formula; space group; case; method; remark; EA [eV]; expt.
monoclinic In2SSe2; Cm; sheet, 2 layers; HSE06@PBE; doubtful; 5.3; -
indium monophosphide; -; (110) film, about 8 Å thick, with N for the outermost P; PW91; -; 4.7; -
tetragonal bismuth oxyselenide(101); I4/mmm; 11.2 Å film; HSE06@PBE; -; 3.1; -
rhombohedral ClNZn2; R3m; sheet, 1 layer; PBE+D3(BJ); doubtful; 3.5; -
tetragonal yttrium oxytelluride(100); I4/mmm; 3.9 Å film; LDA; -; 3.5; -
monoclinic Pb5S4Se(010); C2/m; 6.4 Å film; PBE; -; 4.3; -
orthorhombic GaInN2(100); Pmn2_1; 10.0 Å film; HSE06@PBE; -; 4.4; -
orthorhombic aluminum orthotantalate(010); Pbcn; 5.6 Å film; HSE06@PBE; -; 2.5; -
1T-stannic selenide; -; sheet, 2 layers; PBE+D3(BJ); -; 5.3; SnSe2 (P-3m1): electron affinity = 5.18 eV (n-type)
monoclinic Al4AsP2Sb(010); Cm; 10.1 Å film; HSE06; -; 4.3; -
rhombohedral Al3AsGaSb3(11-20); R3m; 8.6 Å film; r²SCAN+rVV10; -; 4.1; -
rutile GeO2; P42/mnm; (100) surface, 11.1 Å film; PBEsol+D3(BJ); -; 6.2; -
monoclinic hafnium(IV) oxide(010); -; 7.7 Å film; HSE06@PBE; -; 1.6; HfO2 (phase not stated): electron affinity = 2.7 eV
α-AlHO2(010); -; 5.7 Å film; PBE; -; 2.8; -
Janus SnSSe; P3m1; sheet, 1 layer; PBE0@PBE; doubtful; 4.8; -
moganite (SiO2); C2/c; (001) surface, 10.3 Å film; PBEsol; -; 4.8; SiO2 (amorphous): electron affinity = 0.9 eV (298 K)
rhombohedral STeW; R3m; sheet, 2 layers; HSE06; doubtful; 5.5; -
wurtzite cadmium monoxide(10-10); -; 6.2 Å film; r2SCAN; -; 5.1; -
rhombohedral BGaP2(11-20); R3m; 3.5 Å film; optB88-vdW; -; 4.0; -
orthorhombic CaSiSr(001); Pnma; 9.1 Å film; HSE06; -; 2.0; -
rock-salt magnesium selenide(001); Fm-3m; 10.9 Å film; r2SCAN; -; 3.0; -
Cd3HgSeTe3; R3m; (11-20) surface, 11.3 Å film; PBEsol; -; 4.2; -
orthorhombic GeO4Si(110); C222_1; 15.0 Å film; PBEsol; -; 4.1; -
rhombohedral GeSSeSn(11-20); R3m; 4.0 Å film; PBEsol; -; 3.8; -